DFT results

* orthorhombic (Pca2_1) HfO2(111) ferroelectric capacitor with Ru(0001) electrodes at zero bias, 6 cation planes thick, hcp Ru strained to fit the film, abrupt single-domain model, polarization counted from cubic fluorite, with 1/2 O removed for each outermost cation at its top interface: PBEsol on r2SCAN+rVV10 geometries (remark: not checked against measurements) difference between the polarities in the two interfaces' mean electron barrier (polarized up minus down) -0.18 eV, energy difference between the polarities (polarized up minus down) -0.11 J/m²